formula	system	theory	remark	estimated outward kinetic energy of the ejected W atom after a recoil of 10.74 eV [eV]	estimated outward kinetic energy of the ejected W atom after a recoil of 11.81 eV [eV]	estimated outward kinetic energy of the ejected W atom after a recoil of 17.12 eV [eV]
W(110) covered by a half-monolayer O adlayer in threefold hollows, (2×1) periodicity	recoil ejection of WO from the surface, kick along the outward normal to the group WO as a whole with ligands that it shared with its neighbours, which has 10 W-W and 2 O-W bonds to the surface and whose W lies 1.20 Å below the highest atom, 1.13 nm² cell at 0 K	r2SCAN molecular dynamics	not checked against measurements	0.23	1.12	5.60